DFT results

At the DFT-r2SCAN level, orthorhombic-I ZrO2 (Pbca) shows a hydrostatic bulk modulus of 200 GPa. When it is measured, the bulk modulus is 220 GPa (orthorhombic-I, powder, isothermal, high-pressure phase, extrapolated to zero pressure, K' assumed 5, diamond anvil cell XRD).
At the DFT-r2SCAN level, the Y-Pd-Pt-In compound YPdPtIn (P-3m1) shows an absorption of a small sphere in water (400 to 700 nm) of 25 μm²/μm³ and an absorption of a small sphere in water (700 to 1350 nm) of 5.7 μm²/μm³.
At the DFT-r2SCAN level, the Mn-Rh-Cu-In compound MnRh$_4$CuIn$_2$ (P4/mmm) shows an elastic constant (C11) of 294 GPa, an elastic constant (C12) of 89.1 GPa, an elastic constant (C13) of 157 GPa, an elastic constant (C33) of 227 GPa, an elastic constant (C44) of 103 GPa and an elastic constant (C66) of 35.5 GPa.
At the r2SCAN+SOC level, Ba$_2$GeS$_5$ (Cm) shows a valence spin splitting of 11 meV and a conduction spin splitting of 4 meV.